According to HSE06 on r²SCAN geometries, a Zn atom (bonded to 5 O; 3.78 Å from the defect) at interstitial H (charge +1; as a hydroxyl; nearest metals Ga at 2.3 Å, Zn at 2.5 Å, In at 2.6 Å, In at 2.9 Å and Ga at 2.9 Å) in amorphous In-Ga-Zn-O (In:Ga:Zn = 1:3:6) (remark: such values missed their lab check; a learned potential made the glass) has a C_Q(⁶⁷Zn) of 14.4 MHz.

At the r²SCAN with semicore states level, a Zn atom (bonded to 5 O at 1.98 to 2.46 Å) in In-Zn-O in the amorphous phase (In:Zn at. ratio 1:3) (defect-free, quenched sample 1) (remark: such values missed their lab check; a learned potential made the glass) shows a C_Q(⁶⁷Zn) of 9.7 MHz.

At the LAK on r²SCAN geometries level, a Zn atom (bonded to 4 O; to 5 O without the defect; 3.50 Å from the defect) at an O vacancy holding one H (charge -1; as H on metal; the missing O was bonded to 2 In and 1 Ga; nearest metals In at 1.9 Å, Ga at 2.1 Å, In at 2.3 Å, Zn at 2.7 Å and Zn at 3.2 Å) in amorphous In-Ga-Zn-O (In:Ga:Zn = 2:1:1) (remark: such values missed their lab check; a learned potential made the glass; it may ionize in a larger cell; metals trap two of the electrons, and in HSE06 such forms are almost never as stable as charge +1) shows a C_Q(⁶⁷Zn) of 38.5 MHz.

According to r2SCAN meta-GGA, a Zn atom (bonded to 4 O; 3.27 Å from the defect) at an O vacancy holding two H (charge 0; as two H on metals; the missing O was bonded to 2 Ga and 1 Zn; nearest metals Ga at 1.9 Å, Zn at 2.1 Å, Ga at 2.5 Å, Ga at 3.1 Å and Zn at 3.4 Å) in amorphous InGaZnO4 (remark: such values missed their lab check; a learned potential made the glass) has a C_Q(⁶⁷Zn) of 25.3 MHz and a quadrupole asymmetry parameter η of 0.30.

At the HSE06 on r²SCAN geometries level, a Zn atom (bonded to 5 O at 1.94 to 2.33 Å) in amorphous In-Ga-Zn-O (In:Ga:Zn = 5:1:6) (defect-free, quenched sample 1) (remark: such values missed their lab check; a learned potential made the glass) shows a C_Q(⁶⁷Zn) of -21.2 MHz.

According to HSE06 on r²SCAN geometries, a Zn atom (neighbours O at 1.85, 1.90 and 1.92 Å; nearest metal Zn at 2.72 Å; 1.73 Å from the defect) at an O vacancy (charge +2; the missing O was bonded to 2 In and 2 Zn; nearest metals Zn at 1.7 Å, In at 2.6 Å, Ga at 3.0 Å, Zn at 3.1 Å and Zn at 3.2 Å) in amorphous In-Ga-Zn-O (In:Ga:Zn = 1:1:2) (remark: such values missed their lab check; a learned potential made the glass; includes a lasting rearrangement of the glass) has a C_Q(⁶⁷Zn) of 58.4 MHz and a quadrupole asymmetry parameter η of 0.27.

At the LAK on r²SCAN geometries level, a Zn atom (bonded to 4 O and 1 H; to 4 O without the defect; 1.79 Å from the defect) at an O vacancy holding one H (charge -1; as H on metal; the missing O was bonded to 1 In and 3 Zn; nearest metals Ga at 1.5 Å, In at 1.8 Å, Zn at 2.5 Å, Zn at 2.6 Å and Zn at 3.3 Å) in amorphous In-Ga-Zn oxide (In:Ga:Zn = 1:1:4) (remark: such values missed their lab check; a learned potential made the glass; metals trap two of the electrons, and in HSE06 such forms are almost never as stable as charge +1) shows a C_Q(⁶⁷Zn) of 13.7 MHz.

According to r2SCAN meta-GGA, a Zn atom (bonded to 4 O; 3.72 Å from the defect) at interstitial H (charge -1; as a hydroxyl; nearest metals Zn at 2.4 Å, Zn at 2.4 Å, Zn at 2.6 Å, Zn at 2.6 Å and Zn at 2.7 Å) in Ga-Zn-O in the amorphous phase (Ga:Zn at. ratio 1:5) (remark: such values missed their lab check; a learned potential made the glass; metals trap two of the electrons, and in HSE06 such forms are almost never as stable as charge +1; includes a lasting rearrangement of the glass) has a C_Q(⁶⁷Zn) of -12.9 MHz and a quadrupole asymmetry parameter η of 0.61.

According to r²SCAN with semicore states, a Zn atom (bonded to 4 O at 1.94 to 2.06 Å) (the lower in coupling of 2 such) in amorphous In-Zn oxide (In:Zn = 1:5) (defect-free, quenched sample 2) (remark: such values missed their lab check; a learned potential made the glass) has a C_Q(⁶⁷Zn) of 14.8 MHz.

At the LAK on r²SCAN geometries level, a Zn atom (bonded to 4 O; 3.42 Å from the defect) at an O vacancy (charge +2; the missing O was bonded to 3 In and 1 Zn; nearest metals In at 2.4 Å, In at 2.4 Å, In at 2.4 Å, Zn at 2.9 Å and In at 3.2 Å) in amorphous In-Ga-Zn oxide (In:Ga:Zn = 3:1:2) (remark: such values missed their lab check; a learned potential made the glass) shows a C_Q(⁶⁷Zn) of 34.3 MHz.

According to HSE06 on r²SCAN geometries, a Zn atom (bonded to 4 O and 1 H; to 5 O without the defect; 1.92 Å from the defect) at an O vacancy holding one H (charge -1; as H on metal; the missing O was bonded to 1 In and 2 Ga; nearest metals In at 1.6 Å, Ga at 1.7 Å, Ga at 2.0 Å, Zn at 3.4 Å and In at 3.8 Å) in amorphous In-Ga-Zn-O (In:Ga:Zn = 1:2:1) (remark: such values missed their lab check; a learned potential made the glass; metals trap two of the electrons, and in HSE06 such forms are almost never as stable as charge +1) has a C_Q(⁶⁷Zn) of 30.2 MHz.

At the HSE06 on r²SCAN geometries level, a Zn atom (bonded to 4 O; 3.16 Å from the defect) at interstitial H (charge -1; as H on metal; nearest metals Zn at 1.6 Å, In at 2.1 Å, Zn at 2.5 Å, Ga at 2.5 Å and Zn at 3.2 Å) in amorphous In-Ga-Zn-O (In:Ga:Zn = 2:1:2) (remark: such values missed their lab check; a learned potential made the glass; usually not the lowest form at this charge; includes a lasting rearrangement of the glass) shows a C_Q(⁶⁷Zn) of 13.9 MHz.

According to LAK on r²SCAN geometries, a Zn atom (bonded to 4 O at 1.91 to 2.04 Å) in amorphous In-Ga-Zn oxide (In:Ga:Zn = 5:1:3) (defect-free, quenched sample 4) (remark: such values missed their lab check; a learned potential made the glass) has a C_Q(⁶⁷Zn) of -20.4 MHz.

According to HSE06 on r²SCAN geometries, a Zn atom (bonded to 5 O at 1.94 to 2.48 Å) in In-Zn-O in the amorphous phase (In:Zn at. ratio 1:1) (defect-free, quenched sample 4) (remark: such values missed their lab check; a learned potential made the glass) has a C_Q(⁶⁷Zn) of 15.8 MHz.

According to LAK on r²SCAN geometries, a Zn atom (bonded to 4 O; 3.51 Å from the defect) at an O vacancy (charge +2; the missing O was bonded to 2 In and 2 Ga; nearest metals Ga at 2.3 Å, In at 2.3 Å, Ga at 2.6 Å, In at 2.6 Å and In at 3.4 Å) in amorphous In-Ga-Zn oxide (In:Ga:Zn = 4:2:3) (remark: such values missed their lab check; a learned potential made the glass) has a C_Q(⁶⁷Zn) of -21.2 MHz.

According to LAK on r²SCAN geometries, a Zn atom (bonded to 4 O; to 5 O without the defect; 2.37 Å from the defect) at an O vacancy holding two H (charge 0; as two H on metals; the missing O was bonded to 1 In and 2 Zn; nearest metals Zn at 2.2 Å, In at 2.2 Å, Zn at 2.4 Å, In at 2.9 Å and Zn at 3.2 Å) in amorphous In-Ga-Zn oxide (In:Ga:Zn = 2:1:3) (remark: such values missed their lab check; a learned potential made the glass) has a C_Q(⁶⁷Zn) of 56.9 MHz.